With WC, we obtain for Rb$_3$CsTeSSe$_4$ (Cm) a theoretical band gap of 0.9 eV.
With DFT-r2SCAN, we obtain for a (100) film of YRu2GeSi (about 8 Å thick, with Fe for the outermost Ru) a near-Fermi-level density of states (DOS, window half-width ≈ 0.2 eV) of 0.471 states/eV per atom, a spin polarization near the Fermi level of -6.91 % and a highest spin magnetic moment among all atomic sites of 2.773 Bohr magnetons.
Calculations on a (11$\bar{2}$0)-oriented surface of Sn$_2$Ni$_2$Cu$_3$Ag (R$\bar{3}$m) (10.7 Å film) with DFT-PBEsol yield a workfunction of 4.6 eV.
Calculations on Pt$_3$Co$_7$ (C2/m) with MEAM (force field) (remark: without LO-TO splitting) yield a highest Γ-point phonon frequency of 238 1/cm.